Calculated properties

r2SCAN gives the 14 O atoms (those within 4 Å of the defect) at an O vacancy (charge 0; the missing O was bonded to 1 In, 1 Ga and 1 Zn; nearest metals Ga at 1.5 Å, In at 1.9 Å, Zn at 3.0 Å, Zn at 3.4 Å and Zn at 3.7 Å) in low-density non-crystalline InGaZnO4 (mass density 5.24 g/cm³) (remark: not checked against measurements; a learned potential made the glass) a mean O 1s binding energy shift in the initial-state approximation, relative to the same atoms without the defect of 0.05 eV.
r2SCAN gives the 15 O atoms (those within 4 Å of the defect) at an O vacancy holding one H (charge -1; as H on metal; the missing O was bonded to 3 Ga; nearest metals Ga at 1.6 Å, Ga at 1.8 Å, Ga at 2.1 Å, Ga at 3.4 Å and Ga at 3.6 Å) in non-crystalline In–Ga–Zn oxide with [In]:[Ga]:[Zn] = 1:3:2 (remark: not checked against measurements; a learned potential made the glass; metals trap two of the electrons, and in HSE06 such forms are almost never as stable as charge +1; without the cell's charged background, about 0.2 eV higher per unit of positive charge) a mean O 1s binding energy shift in the initial-state approximation, relative to the same atoms without the defect of -0.14 eV.
r2SCAN predicts that the 12 non-hydroxyl O atoms (those within 4 Å of the defect) at interstitial H (charge +1; as a hydroxyl; nearest metals In at 2.3 Å, In at 2.6 Å, In at 2.7 Å, In at 2.7 Å and Ga at 3.0 Å) in amorphous In-Ga-Zn oxide (In:Ga:Zn = 2:2:1) (remark: not checked against measurements; a learned potential made the glass; includes a lasting rearrangement of the glass; without the cell's charged background, about 0.2 eV higher per unit of positive charge) has a mean O 1s binding energy shift in the initial-state approximation, relative to the same atoms without the defect of 0.02 eV.
r2SCAN predicts that the 11 O atoms (those within 4 Å of the defect) at an O vacancy (charge +2; the missing O was bonded to 3 Ga; nearest metals Ga at 2.2 Å, Ga at 2.3 Å, Ga at 2.7 Å, Ga at 3.3 Å and Ga at 3.8 Å) in Ga2O3 in the amorphous state (remark: not checked against measurements; a learned potential made the glass; without the cell's charged background, about 0.2 eV higher per unit of positive charge) has a mean O 1s binding energy shift in the initial-state approximation, relative to the same atoms without the defect of 0.46 eV.
r2SCAN predicts that the 11 O atoms (those within 4 Å of the defect) at interstitial H (charge -1; as H on metal; nearest metals Zn at 1.6 Å, In at 2.1 Å, Zn at 2.6 Å, Zn at 2.7 Å and Zn at 3.1 Å) in non-crystalline In–Ga–Zn oxide with [In]:[Ga]:[Zn] = 3:1:2 (remark: not checked against measurements; a learned potential made the glass; usually not the lowest form at this charge; without the cell's charged background, about 0.2 eV higher per unit of positive charge) has a mean O 1s binding energy shift in the initial-state approximation, relative to the same atoms without the defect of -0.12 eV.
PBEsol on r2SCAN geometries predicts that the model's 50 O atoms bonded to three Hf in the amorphous HfO2 in a stack of TiN(001)/a-HfO2/TiN(001) MIM structure (remark: atoms' shifts narrowly missed their lab check; one small model of the interface; the stack has a lower, rebuilt form; the shift's zero is unsure by a few tenths of an eV) has an average initial-state O 1s core-level shift relative to the mean line in amorphous HfO2 3 to 5.5 Å from the metal of -0.03 eV, a min. initial-state O 1s BE shift vs. the mean BE in a-HfO2, 3–5.5 Å from the metal of -0.39 eV and a highest initial-state O 1s chemical shift referenced to the mean peak position in amorphous HfO2 between 3 and 5.5 Å from the metal of 0.52 eV.
r2SCAN predicts that the 11 non-hydroxyl O atoms (those within 4 Å of the defect) at interstitial H (charge -1; as a hydroxyl; nearest metals Ga at 2.5 Å, In at 2.6 Å, In at 2.8 Å, In at 2.9 Å and In at 3.0 Å) in In-Ga-O in the amorphous phase (In:Ga at. ratio 1:1) (remark: not checked against measurements; a learned potential made the glass; metals trap two of the electrons, and in HSE06 such forms are almost never as stable as charge +1; includes a lasting rearrangement of the glass; without the cell's charged background, about 0.2 eV higher per unit of positive charge) has a mean O 1s binding energy shift in the initial-state approximation, relative to the same atoms without the defect of -0.24 eV.
r2SCAN gives the 90 O atoms in non-crystalline In–Ga–Zn oxide with [In]:[Ga]:[Zn] = 1:1:2 (defect-free, quenched sample 2) (remark: not checked against measurements; a learned potential made the glass) an initial-state O 1s BE shift vs. the overall O mean, averaged over the 8 atoms with 2 Ga and 1 Zn nearest neighbors of 0.10 eV, an initial-state O 1s BE shift vs. the overall O mean, averaged over the 8 atoms with 1 Ga and 2 Zn nearest neighbors of -0.05 eV, an initial-state O 1s BE shift vs. the overall O mean, averaged over the 4 atoms with 1 Ga and 3 Zn nearest neighbors of 0.15 eV, an initial-state O 1s BE shift vs. the overall O mean, averaged over the 5 atoms with 2 In and 1 Ga nearest neighbors of -0.08 eV, an average initial-state O 1s binding energy shift of the 4 atoms coordinated by 2 In, 1 Ga and 1 Zn relative to the overall O average of 0.12 eV and an initial-state O 1s BE shift vs. the overall O mean, averaged over the 3 atoms with 2 In and 1 Zn nearest neighbors of -0.55 eV.
r2SCAN predicts that the 11 non-hydroxyl O atoms (those within 4 Å of the defect) at interstitial H (charge +1; as a hydroxyl; nearest metals Ga at 2.5 Å, Ga at 2.5 Å, Zn at 2.6 Å, Zn at 2.9 Å and Ga at 3.1 Å) in Ga-Zn-O in the amorphous phase (Ga:Zn at. ratio 5:1) (remark: not checked against measurements; a learned potential made the glass; without the cell's charged background, about 0.2 eV higher per unit of positive charge) has a mean O 1s binding energy shift in the initial-state approximation, relative to the same atoms without the defect of 0.22 eV.